DFT results

crystal & case & theory & remark & polar displacement parallel to a averaged over titanium sites [Å] & average polar displacement of Ti along b [Å] & average c-axis polar displacement of titanium atoms [Å] \\
\hline
perovskite-phase SrTiO3 with La occupying 1 of the Sr sites and Al occupying 1 of the Ti sites in 4 formula units & lowest arrangement found, (001) film at 0% biaxial strain, space group P1, pseudocubic axes a ≤ b & DFT (LDA) & not checked against measurements; for one orientation of the dopants; omits the quantum motion that keeps real SrTiO3 non-polar; includes local shifts around the defects & 0.002 & 0.013 & 0.005 \\